r²SCAN+rVV10 run on hydroxylated β-Ga2O3(010), with 5.8 terminal OH and 5.8 bridging OH per nm², reaction O-ZnMe* + H2O → O-Zn(OH)* + CH4 (co-reactant's ligand exchange; following O-H* + ZnMe2 → O-ZnMe* + CH4; the grafted Zn is bonded to one O and two OH of the surface), 1.37 nm² cell finished: Bader charge on the reacting Zn atom in the transition state = 1.29 e, Bader charge on the reacting C atom in the transition state = -0.42 e, Bader charge on the reacting O atom in the transition state = -1.20 e, Bader charge on the reacting H atom in the transition state = 0.41 e
HISS run on O vacancy with added S near the amorphous HfO2/amorphous InGaZnO4 interface, 5.7 Å from interface 1 on the amorphous HfO2 side (remark: one site in one model; a metastable level in HSE06; the defect moves or rebonds away from this site; includes a wider rearrangement of the stack; the same calculation in HSE06 missed its lab check) finished: ε(+1/0) − E_VBM, a-InGaZnO4 = 3.00 eV
ωB97M-V/SMD//B3LYP-D4 run on aqueous oxidation of the Si-As bond of SiH2(OH)-AsH2 (a cluster model of arsenic-doped silicon) by H2O2 with NH3, 1 mol dm⁻³ preassociated etchant, 3 further water molecules treated explicitly, oxidation in more than one elementary step (remark: this method missed its lab check) finished: in vacuo electronic energy contribution to the free energy of activation at 25 °C = 44.2 kJ/mol, implicit solvation contribution to the free energy barrier at 25 °C = -52.5 kJ/mol, ZPE contribution to ΔG‡ at 25 °C = 10.5 kJ/mol, thermal contribution to the activation enthalpy (excluding zero-point energy) at 25 °C = -1.4 kJ/mol, −TΔ‡S (25 °C) = 56.9 kJ/mol
DD-PBE0 run on two H trapped at one O vacancy in amorphous In–Ga–O with an In:Ga cation ratio of 1:2, averaged across sites (remark: a learned potential made the glass; not checked against measurements; only 4 of 8 sites gave a value; a larger cell would probably lower r2SCAN's barrier at some sites) finished: min. single-hop barrier (2 metal-bound H → 1 metal-bound H + OH, charge 0) = 1.06 eV, lowest single-step E_a (2 M–H → H2, q = 0) = 1.71 eV
DD-PBE0 on HSE06 geometries run on HfSiO4 (I41/amd), N on O's site next to Ti on Hf's site, charge 0, spin 1/2, about Cs symmetry, nucleus: Hf with 7 O at 2.10 to 2.28 Å and 1 N at 2.31 Å, 2.31 Å from the atom with the most spin (remark: the isotropic part lacks core polarization) finished: ¹⁷⁷Hf Fermi contact hyperfine interaction = -16.3 MHz, dipolar ¹⁷⁷Hf hyperfine coupling constant T (A∥ = a_iso + 2T) = -0.57 MHz
DD-PBE0 on HSE06 geometries run on aluminum nitride, Fe_{Al} defect, charge +1, spin 2, about C3v symmetry, nucleus: Al with 4 N at 1.89 to 1.90 Å, 4.36 Å from the atom with the most spin, mean of 3 alike (remark: the isotropic part lacks core polarization) finished: isotropic hyperfine parameter a for ²⁷Al = 0.14 MHz, ²⁷Al dipolar hyperfine coupling b (A_∥ = a_iso + 2b) = 0.26 MHz
DFT-PBEsol run on 2-atom palladium cluster on oxygen-covered W(110) (1/2 monolayer, three-fold hollows, 2×1), lowest-energy structure found, unreacted with the surface (remark: the same calculation in r2SCAN+rVV10 missed its lab check) finished: cluster binding energy per atom vs. separated adatoms on the surface (positive = bound) = 0.08 eV, energy to remove one atom from the cluster as an isolated adatom = 0.16 eV, ΔE per atom relative to bulk metal = 0.16 eV, E_b = (E_slab + n E_atom − E_cluster/slab)/n = 4.28 eV
RPBE run on P migration in bulk fcc Rh (remark: the same calculation in r2SCAN missed its lab check) finished: P_Rh–V_Rh pair migration barrier = 0.65 eV, migration barrier of the P interstitial or interstitialcy = 1.97 eV